crystal  symmetry  system  method  remark  result
ScAl  Pm-3m  free-standing 0.47 nm diameter [100] nanowire, 3 atoms per repeat, as Al2Sc  RPBE on rescaled r2SCAN geometries  not checked against measurements; the relaxation wasn't fully converged  E − E_bulk per atom (0 K, μ of excess atoms set to that of metallic Al) 1.456 eV/atom; surface energy per nominal area at 0 K (excess atoms referenced to Al metal) 1.39 J m⁻²
NbOClI monolayer adopting the NbOI2 structure, bridging Cl and I alternating, metals dimerized across Cl  -  relaxed from a polar initial structure  r²SCAN  not checked against measurements  vacuum-aligned VBM (upper-side vacuum) -6.025 eV; CB edge position vs. top vacuum level -4.962 eV
sp²-bonded amorphous phase of BN  -  reaction B-N + H2S → B-SH + H-N of one molecule with one B-N bond, at a typical 1.46 Å bond making B–N–B angles of 121° and 129°, target B bonded to 3 N, leaving N to 3 B  r2SCAN+rVV10  barely checked against measurements; the glass is a bond-switching model; probably about 0.2 eV too low, to judge by coupled cluster on molecules  energy of the transition state with respect to the separated reactants (free molecule and glass) 1.31 eV; barrier to reaction from the molecule's energetically most favourable state beside the bond 1.84 eV
Si substituting for Cu at the Σ5 (310)[001] symmetric tilt grain boundary in θ-CuAl2  -  1.1 at/nm² of solute  PBEsol + Landauer transport  the same calculation in r2SCAN missed its lab check on pure metals' clean boundaries; may include another fault beside the boundary; the solute hardly binds there; the solute's site lies off the boundary plane; may not be converged  increase in resistance-area product over the clean boundary 0.070 fΩ m²; areal resistance 0.517 fΩ m²; mean electron reflection probability 33.1 %; area-normalised Landauer conductance, G/A 0.6402 ×10¹⁵ S/m²
abstraction reaction Hf(CH3O)4 + Br → Hf(CH3O)3(HCHO) + HBr in the gas phase  -  -  ωB97X-D3(BJ)  -  R_C–H (reacting bond in reactant 1) 1.10 Å; Mayer bond order of the first reactant's reacting carbon–hydrogen bond 0.98; Hirshfeld partial charge on the Hf atom of the first reactant 0.88 e; Hirshfeld charge of the reaction-site C atom in the first reactant -0.03 e
amorphous SiO2 on amorphous InGaZnO4  -  Ga atom (bonded to 4 O at 1.81 to 1.90 Å; 4.0 Å from the defect's centre; 3.0 Å into the amorphous InGaZnO4 from the interface) at an O vacancy with added H (charge +3; 3.0 Å into the amorphous InGaZnO4 from the interface) in a stack  r2SCAN ΔSCF on HSE06 geometries  atoms' shifts narrowly missed their lab check; one small model of the interface; includes a wider rearrangement of the stack; an unsure alignment; atoms move off their sites; the passivant doesn't stay bonded at the defect  Ga 2p core-electron binding energy shift (ΔCEBE), zeroed at the interior average of the amorphous InGaZnO4 film without the defect -0.02 eV
amorphous In-Ga-Zn-O (In:Ga:Zn = 1:3:2)  -  O atom (bonded to 2 In and 2 Zn; 3.78 Å from the defect) at interstitial H (charge +1; as a hydroxyl; nearest metals Zn at 2.5 Å, Zn at 2.5 Å, In at 2.6 Å, In at 2.7 Å and In at 2.8 Å)  r²SCAN  such values missed their lab check; a learned potential made the glass  ¹⁷O quadrupolar coupling constant C_Q 3.57 MHz; η_Q 0.54
Be/Si co-substituted GaN in the layered hexagonal phase, kept flat, with cation-site fractions of 25% and 25%, respectively  -  zero stress, one Ga24Be12Si12N48 special quasirandom structure (SQS)  HSE06 on r2SCAN+rVV10 geometries  this method missed its lab check  calculated band-gap energy (counting any defect levels) 2.64 eV